{"formula": "C1 N1 S2 Sc4", "sg": "P3̄m1", "xc": "r²SCAN", "L* (CIELAB colour)": 64, "redness (a*)": 1, "CIE 1976 b* coordinate": 0.00, "chroma C*": 1}
{"formula": "Fe1 Rh7", "sg": "Fm3̄m", "xc": "r²SCAN", "L* (CIELAB colour)": 92, "redness (a*)": -1, "CIE 1976 b* coordinate": 2, "chroma C*": 3}
{"formula": "Mg4 Sr3 Y1", "sg": "P4/mmm", "xc": "r²SCAN", "L* (CIELAB colour)": 77, "redness (a*)": -1, "CIE 1976 b* coordinate": -2, "chroma C*": 2}
{"formula": "Ir2 Sc1 Si2", "sg": "I4/mmm", "xc": "r²SCAN", "L* (CIELAB colour)": 74, "redness (a*)": 3, "CIE 1976 b* coordinate": 3, "chroma C*": 4}